Q: What does r2SCAN+SOC give for p-type transport in β-TiLi₂O₃?
A: The maximum power factor divided by relaxation time at 300 K is 22 ×10¹⁰ W/(m K² s), the maximum power factor divided by relaxation time at 600 K is 45 ×10¹⁰ W/(m K² s) and the maximum power factor divided by relaxation time at 900 K is 55 ×10¹⁰ W/(m K² s).

Task: estimate the r2SCAN+SOC result for p-type transport in Pr₂O₂S (P3̄m1).
Answer: maximum power factor divided by relaxation time at 300 K 9.7 ×10¹⁰ W/(m K² s), maximum power factor divided by relaxation time at 600 K 25 ×10¹⁰ W/(m K² s) and maximum power factor divided by relaxation time at 900 K 40 ×10¹⁰ W/(m K² s)